cubic ScCo₄Sn (F4̄3m, cubic) by r2SCAN → Sc 3d projected DOS at the Fermi level (states/eV per Sc atom) 0.22, Co 3d projected DOS at the Fermi level (states/eV per Co atom) 1.30, Sn 5s projected DOS at the Fermi level (states/eV per Sn atom) 0.007, Sn 5p projected DOS at the Fermi level (states/eV per Sn atom) 0.073
orthorhombic BaNiSi (Pnma, orthorhombic) by r2SCAN → Ba 5d projected DOS at the Fermi level (states/eV per Ba atom) 0.49, Ni 3d projected DOS at the Fermi level (states/eV per Ni atom) 0.68, Si 3p projected DOS at the Fermi level (states/eV per Si atom) 0.61
orthorhombic Mn₄AsP₃ (Pmm2, orthorhombic) by r2SCAN → Mn 3d projected DOS at the Fermi level (states/eV per Mn atom) 0.54, As 4s projected DOS at the Fermi level (states/eV per As atom) 0.036, As 4p projected DOS at the Fermi level (states/eV per As atom) 0.29, P 3p projected DOS at the Fermi level (states/eV per P atom) 0.20
tetragonal VPt₅P (P4/mmm, tetragonal) by r2SCAN → V 3d projected DOS at the Fermi level (states/eV per V atom) 1.25, Pt 5d projected DOS at the Fermi level (states/eV per Pt atom) 0.24, P 3p projected DOS at the Fermi level (states/eV per P atom) 0.13
tetragonal YMg₃Cu (I4mm, tetragonal) by r2SCAN → Y 4d projected DOS at the Fermi level (states/eV per Y atom) 1.44, Cu 3d projected DOS at the Fermi level (states/eV per Cu atom) 0.096
tetragonal VPd₅P (P4/mmm, tetragonal) by r2SCAN → V 3d projected DOS at the Fermi level (states/eV per V atom) 1.21, Pd 4d projected DOS at the Fermi level (states/eV per Pd atom) 0.22, P 3p projected DOS at the Fermi level (states/eV per P atom) 0.29
triclinic TcCl₄F (P1̄, triclinic) by r2SCAN+rVV10 → Tc 4d projected DOS at the Fermi level (states/eV per Tc atom) 0.83, Cl 3p projected DOS at the Fermi level (states/eV per Cl atom) 0.28, F 2p projected DOS at the Fermi level (states/eV per F atom) 0.039
tetragonal Rb₅Au₂Te (I4/mcm, tetragonal) by r2SCAN → Au 5d projected DOS at the Fermi level (states/eV per Au atom) 0.012, Te 5s projected DOS at the Fermi level (states/eV per Te atom) 0.070, Te 5p projected DOS at the Fermi level (states/eV per Te atom) 0.28